Simulation summary

Formula  Symmetry  Case  Functional  Remark  Result
hydroxylated α-Al2O3(0001) slab bearing 15.3 bridging OH per square nanometer of surface  -  band of the O-H stretch of weakly hydrogen-bonded OH bonded to two Al (the lower in wavenumber of 2 such; one mode per cell) at the reacting site before the step O-SiMe3* + Al2Me6 → O-Al2Me5* + SiMe4 (earlier: SiMe3(NMe2) binds at O-H and loses NMe2 as HNMe2), 1.4 nm² cell  GGA-PBEsol  -  mean bond length ⟨r⟩ of the stretching bonds 0.969 angstrom
gas-phase oxidative addition Rh(MeCp) + CH3OH → RhH(CH3O)(MeCp)  -  -  transition-state theory with Eckart tunneling on CCSD(T)//ωB97X-D3(BJ)  the same calculation in ωB97M-V missed its lab check on rates; needs a change of spin, so may be far slower; another path, which needs no crossing of spins, may set the rate; may be far slower at low pressure; its basis overbinds saddles with such heavy atoms, so the barrier is probably too low  log₁₀ k∞ at 100 °C (singlet PES, k∞ in cm³ molec⁻¹ s⁻¹) -11.7; log₁₀ k∞ at 200 °C (singlet PES, k∞ in cm³ molec⁻¹ s⁻¹) -12.5; log₁₀ k∞ at 300 °C (singlet PES, k∞ in cm³ molec⁻¹ s⁻¹) -13.0; log₁₀ k∞ at 400 °C (singlet PES, k∞ in cm³ molec⁻¹ s⁻¹) -13.3
perovskite SrZrO3 with 1 Na for Sr and 1 F for O in 8 formula units  -  lowest arrangement found, stress-free, space group Pm, pseudocubic axes a ≤ b ≤ c  GGA-PBEsol  the same calculation in r2SCAN+rVV10 missed its lab check; the cell is polar, so this may be a frozen ferroelectric's response; its force constants are noisier than usual  soft phonon frequency for polarization along a 197 cm-1; frequency of the soft mode polarized along b 208 cm-1; wavenumber of the soft transverse optical phonon polarised along c 107 cm-1; relative contribution of the soft mode to the lattice dielectric constant along a 0.18; soft-mode fraction of the ionic dielectric constant along b 0.13; soft-mode fraction of the ionic dielectric tensor component ε_ion,cc 0.10
oxidative addition reaction Pt(CH3)2(CO)2 + SiH2Cl2 → PtH(SiHCl2)(CH3)2(CO)2 in the gas phase  -  -  r²SCAN-D4//ωB97X-D3(BJ)  the same calculation in ωB97M-V missed its lab check on transition metals' reaction enthalpies  heat of reaction ΔH at 298 K 11.5 kJ mol⁻¹
diffusion of the pair of substitutional Mn and a vacancy on Ni sites along the Σ5 (310)[001] symmetric tilt grain boundary in CsCl-type NiAl  -  -  RPBE  not checked against measurements; a lower path may exist  activation energy for migration along [001] 1.59 eV; activation energy for migration along [1-30] 3.44 eV; lowest activation energy for migration along the boundary minus that in the bulk -0.81 eV; migration barrier in the easiest direction minus the bulk's, plus the segregation energy -1.58 eV
adsorbate-free Cu(111)  -  band of the antisymmetric N-C stretch of CH3 bonded to N (mixed with the rock of CH3 bonded to N; the lower in wavenumber of 2 such; one mode per cell) at the reacting site after the step SiMe3(NMe2) → SiMe3* + NMe2*, 0.9 nm² cell  rev-vdW-DF2  the product may have lower forms  mean bond length ⟨r⟩ of the stretching bonds 1.469 angstrom
hydrogen-terminated silicon (110) with one Si-H bond per top-layer atom  -  etch step (*Si)(*SiH)2Si• + CF4(g) → (*Si)(*SiH)2SiF + CF3(g) (the dangling bond taking F from CF4), 1.25 nm² cell  r²SCAN+rVV10  -  ZPE correction to Ea (adsorbed state → TS) -0.07 eV; zero-point energy correction to the TS energy with respect to the isolated reactants -0.06 eV; zero-point energy term in the adsorption energy of the pre-reaction complex 0 eV; ZPE contribution to the overall reaction energy (reactants and products both separated) -0.06 eV
TiF3(ads) → TiF2(ads) + F(ads) on C54-TiSi2(131) (Si/Ti termination, a < b < c)  -  -  harmonic transition-state theory on rev-vdW-DF2  this method missed its lab check on barriers  log10 of the forward rate constant in s⁻¹ at 200 °C 1.6; log10 of the forward rate constant in s⁻¹ at 300 °C 3.5; log10 of the forward rate constant in s⁻¹ at 400 °C 4.9; log10 of the backward rate constant in site⁻¹ s⁻¹ at 300 °C and unit coverages 3.3
CO on the (101) surface of α-cristobalite SiO2 carrying 4.9 Cl atoms per nm²  -  coverage 0.61 per nm², intact  r²SCAN+rVV10  -  sum of the net atomic Bader charges over the adsorbate 0.00 e; E_vac(after adsorption) − E_vac(before adsorption) 0.00 eV
Ti2CN  I41/amd  vacancy-mediated La diffusion on the Ti sublattice, an ordered alloy  r²SCAN  -  QTAIM (Bader) net atomic charge of La at the saddle point 1.57 e; local magnetic moment on La in the transition state 0 μB; V_rel (saddle point) 22.9 Å^3; d_min(La-N) at the TS 2.27 angstrom; d_min(La-C) at the TS 2.33 angstrom
osmium monosilicide  Pm-3m  freestanding 0.42-nm-thick (111)-oriented thin film, 5 atomic layers, both faces Si-terminated  r²SCAN  -  separation of atomic planes 1 and 2 from the top after relaxation 0.794 angstrom; separation of atomic planes 2 and 3 from the top after relaxation 0.813 angstrom; separation of atomic planes 3 and 4 from the top after relaxation 0.813 angstrom
hexagonal La2O3  P-3m1  Co on La's site, net spin 3 μB at charge -1 and 2 μB at charge -2, in a metastable form at charge -1  HISS + one-dimensional multiphonon theory with HSE06 coupling  it has rearranged away from the named sites; the carrier changes its orbital on the way; from an extrapolated curve; such values missed their lab check badly, and real capture can be far faster  direct MPE electron capture cross section at 300 K (initial charge -1) 1.1e-16 cm²
amorphous indium gallium zinc oxide with an atomic ratio of In:Ga:Zn = 3:1:1  -  O atom (bonded to 4 In; 3.37 Å from the defect) at interstitial H (charge -1; as a hydroxyl; nearest metals In at 2.7 Å, In at 2.7 Å, In at 2.7 Å, In at 2.8 Å and Ga at 3.1 Å)  HSE06 on r²SCAN geometries  such values missed their lab check; a learned potential made the glass; metals trap two of the electrons, and in HSE06 such forms are almost never as stable as charge +1; includes a lasting rearrangement of the glass  ¹⁷O quadrupolar coupling constant C_Q -3.22 MHz
bare Rh(111) substrate  -  ordered monolayer of the phosphonic acid C8H19O3P (R-PO(OH)2 → RPO3* + H2, R = octyl), 4.6 molecules per nm², 2 per cell  BEEF-vdW on rev-vdW-DF2 geometries  not checked against measurements  energy of reaction per attached molecule starting from the unfunctionalised substrate and the gas (negative if downhill) -0.66 eV; work function of the unfunctionalized surface 5.36 eV
zincblende SiGe  -  P at the Si position next to P at the Ge position, an ordered alloy, charge +1, spin 1/2, about C3v symmetry, nucleus: P with 3 Si at 2.30 Å, part of the defect, 2.68 Å from the atom with the most spin  r²SCAN on HSE06 geometries  -  net spin within the atom's Voronoi cell 0.287 electrons
anatase (titanium dioxide)  -  Cu at the Ti position, net spin 3 μB at charge 0 and 2 μB at charge -1  DD-r²SCAN  the same atoms are lower as another defect; the host also self-traps holes; such values missed their lab check  vertical photoionisation energy for hole release from charge state 0 2.14 eV
Ti_Ni substitution at the CSL Σ5 (210)[001] symmetric tilt boundary in CaF2-structured NiSi2  -  one solute atom per 1.30 nm²  RPBE  not checked against measurements  segregation energy from its most stable form, off the lattice sites beside an empty Ni site, in bulk NiSi2 (negative if bound) (most stable site) -1.55 eV
aluminum nitride  -  Y at the Al position next to Be at the Al position, charge 0, spin 1/2, about C1 symmetry, nucleus: Al with 4 N at 1.84 to 1.94 Å, 1.94 Å from the atom with the most spin  DD-PBE0 on HSE06 geometries  -  e²qQ/h of ²⁷Al 7.94 MHz; net spin within the atom's Voronoi cell 0.000 electrons
attack of F⁻ in water that cleaves the Si–N bond at the Si(OH)-NH corner of a Si4(NH)6 cage (a model of silicon nitride with the other corners H-capped)  -  3 further explicit waters, etchant at 1 mol/L, associative path  r²SCAN-D4/SMD//B3LYP-D4  this method missed its lab check  free energy of the adduct intermediate relative to the isolated reactants at 25 °C 26.2 kJ mol⁻¹; free energy at 25 °C of the transition state TS2 for Si–N cleavage with 2-fold H transfer relative to the reactants at infinite separation 36.8 kJ mol⁻¹
AlH3(N(CH3)3) adsorbed on Mo(110) precovered with 2.3 (Cp) per nm²  -  1.75 nm² cell  rev-vdW-DF2  this method missed its lab check on clean surfaces; it may split as it lands; an adsorbed state may be short-lived; the clean surface's cell may differ in width  weakening of adsorption relative to the clean surface (positive if weaker) 0.27 eV
monoclinic HfO2  P21/c  Ca on Hf's site next to S on O's site, charge +1, spin 1/2, on the O site with 3 Hf at a mean 2.08 Å, about C1 symmetry, nucleus: Ca with 6 O at 2.15 to 2.42 Å and 1 S at 2.68 Å, part of the defect, 2.68 Å from the atom with the most spin  r²SCAN on HSE06 geometries  this charge is never the stable one; the isotropic part lacks core polarization  ⁴³Ca Fermi contact coupling -0.61 MHz; anisotropic ⁴³Ca hyperfine constant b (A∥ = a + 2b) -0.94 MHz
adsorbate-free W(110)  -  O atom (bonded to H and C, and to W of the surface) of intact adsorbed CF3COOH, coverage 0.88 per nm²  r²SCAN ΔSCF on r²SCAN+rVV10 geometries  not checked against measurements  O 1s BE shift (adsorbate-free surface WF added, ref. O bound to H and C in CF3COOH gas) -2.93 eV; initial-state part of the O 1s shift (relative to O bonded to H and C in gaseous CF3COOH, after adding the adsorbate-free surface's work function) 0.41 eV; final-state (screening) part of the O 1s shift (relative to O bonded to H and C in gaseous CF3COOH, after adding the adsorbate-free surface's work function) -3.34 eV
an O vacancy near the interface of Al2O3 on In-terminated InAs(001)  -  4.5 Å into the amorphous Al2O3 from interface 2, the lower cation-terminated (001) face of InAs against Al2O3, at a site bonded to 3 Al  r²SCAN  one site in one model; includes a wider rearrangement of the stack; a nearby site is lower; a lower state of another sort isn't counted; a lower structure may be missing; the same calculation in HSE06 missed its lab check  effective correlation energy U for defect charge q = +1 -2.21 eV
Zn-doped polar orthorhombic ZrO2 (Pca2₁) with Zn on 3.12% of cation sites and charge-compensating vacancies on 1.56% of O sites  -  (001) film at +2% biaxial strain, one quasi-random Zr31ZnO63 cell, uniform polarization reversal with the polar and spacer layers swapping roles  r²SCAN+rVV10  not checked against measurements; the path passes a structure below both polar states  ΔEsw (switching barrier) 17.9 meV per formula unit